compound & system & theory & remark & result \\
\hline
amorphous WO3 & one N2 molecule, at one cell's bottleneck, centred 2.89 Å from the nearest atom of the undisturbed glass, closest contact N to O 3.00 Å, at the transition state & r2SCAN+rVV10 & a learned potential made the glass; its cells are open ones, with large voids; what the saddle joins is unconfirmed; a lower path may be missing; the top is approximate, as no saddle converged & harmonic wavenumber of the guest with the glass held still (highest mode) 2500 cm-1; harmonic wavenumber of the guest with the glass held still (2nd highest mode) 110 cm-1; harmonic wavenumber of the guest with the glass held still (3rd highest mode) 90 cm-1; harmonic wavenumber of the guest with the glass held still (4th highest mode) 40 cm-1 \\
a-GeSe$_2$ & one H2O molecule, at one cell's lowest site, centred 2.52 Å from the nearest atom of the undisturbed glass, closest contact O to Ge 1.98 Å, at rest & r2SCAN+rVV10 & a learned potential made the glass; bonds of the glass change & harmonic wavenumber of the guest with the glass held still (highest mode) 3120 cm-1; harmonic wavenumber of the guest with the glass held still (2nd highest mode) 2900 cm-1; harmonic wavenumber of the guest with the glass held still (3rd highest mode) 1490 cm-1; harmonic wavenumber of the guest with the glass held still (4th highest mode) 910 cm-1; harmonic wavenumber of the guest with the glass held still (5th highest mode) 820 cm-1; harmonic wavenumber of the guest with the glass held still (6th highest mode) 500 cm-1 \\
a-LaAlO$_3$ & one H2 molecule, at one cell's lowest site, centred 2.34 Å from the nearest atom of the undisturbed glass, closest contact H to O 2.10 Å, at rest & r2SCAN+rVV10 & a learned potential made the glass & harmonic wavenumber of the guest with the glass held still (highest mode) 4100 cm-1; harmonic wavenumber of the guest with the glass held still (2nd highest mode) 740 cm-1; harmonic wavenumber of the guest with the glass held still (3rd highest mode) 670 cm-1; harmonic wavenumber of the guest with the glass held still (4th highest mode) 460 cm-1; harmonic wavenumber of the guest with the glass held still (5th highest mode) 440 cm-1; harmonic wavenumber of the guest with the glass held still (6th highest mode) 200 cm-1 \\
amorphous Sc2O3 & one triplet O2 molecule, at one cell's bottleneck, centred 1.96 Å from the nearest atom of the undisturbed glass, closest contact O to O 2.02 Å, at the transition state & r2SCAN+rVV10 & a learned potential made the glass; bonds of the glass change; the search can miss sites where the gas takes an electron or reacts; for the intact gas, which may also react with the glass; the gas is partly an ion, which semilocal DFT favours; some of the gas's spin passes to the glass; a lower path may be missing & harmonic wavenumber of the guest with the glass held still (highest mode) 950 cm-1; harmonic wavenumber of the guest with the glass held still (2nd highest mode) 530 cm-1; harmonic wavenumber of the guest with the glass held still (3rd highest mode) 430 cm-1; harmonic wavenumber of the guest with the glass held still (4th highest mode) 350 cm-1; harmonic wavenumber of the guest with the glass held still (5th highest mode) 330 cm-1 \\
a-GeO$_2$ & one H2 molecule, at one cell's bottleneck, in a ring of 8 Ge and 8 O atoms, centred 2.21 Å from the nearest atom of the undisturbed glass, closest contact H to O 2.07 Å, at the transition state & r2SCAN+rVV10 & a learned potential made the glass & harmonic wavenumber of the guest with the glass held still (highest mode) 4400 cm-1; harmonic wavenumber of the guest with the glass held still (2nd highest mode) 610 cm-1; harmonic wavenumber of the guest with the glass held still (3rd highest mode) 530 cm-1; harmonic wavenumber of the guest with the glass held still (4th highest mode) 470 cm-1; harmonic wavenumber of the guest with the glass held still (5th highest mode) 320 cm-1 \\
Si$_{44}$O$_{66}$ model of amorphous SiOₓ with x = 1.5 & one NH3 molecule, at one cell's lowest site, centred 2.34 Å from the nearest atom of the undisturbed glass, closest contact N to Si 2.04 Å, at rest & r2SCAN+rVV10 & the glass is a bond-switching model & harmonic wavenumber of the guest with the glass held still (7th highest mode) 770 cm-1; harmonic wavenumber of the guest with the glass held still (8th highest mode) 730 cm-1; harmonic wavenumber of the guest with the glass held still (9th highest mode) 380 cm-1; harmonic wavenumber of the guest with the glass held still (10th highest mode) 280 cm-1; harmonic wavenumber of the guest with the glass held still (11th highest mode) 210 cm-1; harmonic wavenumber of the guest with the glass held still (12th highest mode) 180 cm-1 \\
a-SnO$_2$ & one N2 molecule, at one cell's bottleneck, centred 1.64 Å from the nearest atom of the undisturbed glass, closest contact N to O 2.26 Å, at the transition state & r2SCAN+rVV10 & a learned potential made the glass; for the intact gas, which may also react with the glass; what the saddle joins is unconfirmed; the top is approximate, as no saddle converged & harmonic wavenumber of the guest with the glass held still (highest mode) 2360 cm-1; harmonic wavenumber of the guest with the glass held still (2nd highest mode) 390 cm-1; harmonic wavenumber of the guest with the glass held still (3rd highest mode) 380 cm-1; harmonic wavenumber of the guest with the glass held still (4th highest mode) 300 cm-1; harmonic wavenumber of the guest with the glass held still (5th highest mode) 240 cm-1 \\
a-Y$_2$Si$_2$O$_7$ & one triplet O2 molecule, at one cell's bottleneck, in a ring of 2 Y, 3 Si and 5 O atoms, centred 1.28 Å from the nearest atom of the undisturbed glass, closest contact O to O 2.30 Å, at the transition state & r2SCAN+rVV10 & a learned potential made the glass; bonds of the glass change; the search can miss sites where the gas takes an electron or reacts; the gas is partly an ion, which semilocal DFT favours; a lower path may be missing & harmonic wavenumber of the guest with the glass held still (highest mode) 1360 cm-1; harmonic wavenumber of the guest with the glass held still (2nd highest mode) 370 cm-1; harmonic wavenumber of the guest with the glass held still (3rd highest mode) 320 cm-1; harmonic wavenumber of the guest with the glass held still (4th highest mode) 270 cm-1; harmonic wavenumber of the guest with the glass held still (5th highest mode) 200 cm-1 \\